Computed values

Calculations on LaBiO₄ in P2₁/c, No. 14 with DFT-r2SCAN yield an average electron effective mass of 0.64 m0.

Calculations on nesquehonite (MgCO₃·3H₂O) with r2SCAN+rVV10 yield an average QTAIM atomic volume of Mg of 4.7 Å3, an average QTAIM atomic volume of H of 1.7 Å3, an average QTAIM atomic volume of C of 3.4 Å3 and an average QTAIM atomic volume of O of 16.6 Å3.

Calculations on Co₂AlSi in P4/mmm, No. 123 with DFT-r2SCAN (remark: metallic, and in good metals electrons carry most of the heat) yield a K/G of 1.75, a speed of sound (longitudinal) of 7.63 km/s, a vt of 4.34 km/s, an average speed of sound of 4.83 km/s, a characteristic Debye temperature Θ of 650 K and a minimum lattice thermal conductivity of 1.9 W m-1 K-1.

Calculations on BaCoNpO₆ in P312, No. 149 with r2SCAN+U yield a number of electrons in occupied 5f states per Np atom of 3.5, an occupied Np 5f band centre relative to the VBM of -2.35 eV, a number of electrons in occupied 2p states per O atom of 4.7 and an occupied O 2p band centre relative to the VBM of -2.79 eV.